First-principles data

When Ca substituting for Yb (9-fold site) in Yb5Ag3 in #69 (on 1 of 20 sublattice sites) is calculated with HSE06, the density of states within about 0.4 eV of the Fermi level is 0.521 states/eV per atom.